DFT results

the reaction MoF5(g) + 5/3 NH3(g) → Mo(s) + 5/6 N2(g) + 5 HF(g) was studied in ωB97M-V with measured sublimation enthalpies (remark: this method missed its lab check), where its enthalpy of reaction at 298 K equals 0.35 eV.

the reaction Ru(cod)(CO)3(g) + 19/2 O2(g) → Ru(s) + 11 CO2(g) + 6 H2(g) (cod: 1,5-cyclooctadiene) was studied in ωB97M-V with measured sublimation enthalpies (remark: this method missed its lab check), where its enthalpy of reaction at 298 K equals -40.35 eV.